DFT results

According to PBE+D3, a (10-10) slab of 2H-carborundum [P6<sub>3</sub>mc, No. 186] (8.0 Å film, hydrogen-capped) has a valence band maximum below the vacuum level of 4.98 eV. At the PBE0@PBE level, the (110) surface of Na2LiGaAs2 [Cmce] (4.6 Å film) shows a valence band maximum below the vacuum level of 4.57 eV. According to DFT-PBE, a (11-20) slab of ordered Cd<sub>0.5</sub>Zn<sub>0.5</sub>O [P3m1, No. 156] (3.4 Å film) has a valence band maximum below the vacuum level of 5.87 eV. At the DFT-r2SCAN level, a (11-20) thin film of ordered GaAs<sub>0.5</sub>Sb<sub>0.5</sub> (about 8 Å thick ({110} on the underlying cubic axes)) shows a valence band maximum below the vacuum level of 4.94 eV. At the DFT (LDA) level, a two-dimensional structure of GaS (gallium monosulfide) [R-3m, No. 166] (3 layers) shows a valence band maximum below the vacuum level of 5.90 eV. As measured, GaS (P63/mmc) has an ionisation energy of 6.5 eV. At the r²SCAN+rVV10 level, a sheet of alpha-SnO [P4/nmm] (3 layers) shows a valence band maximum below the vacuum level of 4.41 eV. When SnO (P4/nmm) is measured, the ionisation energy is 4.65 eV (film, p-type, measured in air, photoelectron spectroscopy in air). According to vdW-DF-C09, a two-dimensional structure of YOI (yttrium oxide iodide) [P4/nmm, No. 129] (1 layer) has a valence band maximum below the vacuum level of 6.30 eV. According to rev-vdW-DF2, a two-dimensional structure of SnGeSb<sub>4</sub>Te<sub>8</sub> [C2/m, No. 12] (2 layers) has a valence band maximum below the vacuum level of 4.81 eV. According to DFT (LDA), a two-dimensional structure of Sb<sub>2</sub>SeS<sub>2</sub> (remark: doubtful) has a valence band maximum below the vacuum level of 5.25 eV. At the SCAN level, a sheet of MgAl2H8 [P-3m1] (3 layers) shows a valence band maximum below the vacuum level of 8.13 eV. According to DFT-PBEsol, a (100) slab of GaAl<sub>2</sub>AsSb<sub>2</sub> [Imm2, No. 44] (8.5 Å film) has a valence band maximum below the vacuum level of 4.97 eV. According to PBE+D3(BJ), a two-dimensional structure of HfSSe [P3m1, No. 156] (1 layer) has a valence band maximum below the vacuum level of 5.73 eV. According to LAK, a two-dimensional structure of Sc<sub>2</sub>SeTe<sub>2</sub> (remark: doubtful) has a valence band maximum below the vacuum level of 5.64 eV. At the DFT-PBEsol level, a (11-20) slab of InGaAlP<sub>3</sub> [P3m1, No. 156] (5.9 Å film) shows a valence band maximum below the vacuum level of 5.47 eV. At the DFT-HSE06 level, a (001) thin film of ordered Mg<sub>0.5</sub>Zn<sub>0.5</sub>O (about 11 Å thick, with Hg for the outermost Zn) shows a valence band maximum below the vacuum level of 3.98 eV. According to DFT-PBE, a sheet of SiP has a valence band maximum below the vacuum level of 5.83 eV. At the DFT-PBE level, a (11-20) slab of ordered Sc<sub>0.75</sub>In<sub>0.25</sub>N [R-3m, No. 166] (8.0 Å film) shows a valence band maximum below the vacuum level of 3.37 eV. According to DFT-PBE, the (010) surface of Ag2Se [Cmcm] (7.8 Å film) has a valence band maximum below the vacuum level of 5.14 eV. According to HSE06@PBE, a (11-20) slab of AlBN<sub>2</sub> [P3m1, No. 156] (4.3 Å film) has a valence band maximum below the vacuum level of 5.84 eV. According to DFT-PBEsol, a (0001) slab of CaMg<sub>2</sub>Bi<sub>2</sub> [P-3m1, No. 164] (7.6 Å film) has a valence band maximum below the vacuum level of 3.92 eV. According to DFT-HSE06, a sheet of BiIn2SbTe6 (remark: doubtful) has a valence band maximum below the vacuum level of 5.45 eV. At the PBE+D3(BJ) level, a two-dimensional structure of BiSbTe<sub>3</sub> [Cm, No. 8] (1 layer) shows a valence band maximum below the vacuum level of 5.10 eV. At the HSE06@PBE level, the (110) surface of stishovite (SiO2) [P42/mnm] (11.9 Å film) shows a valence band maximum below the vacuum level of 9.34 eV. Experiment gives SiO2 (amorphous) an ionisation energy of 9.4 eV. According to DFT (LDA), a sheet of Ga4TeSe3 [Cm] (2 layers) has a valence band maximum below the vacuum level of 5.38 eV.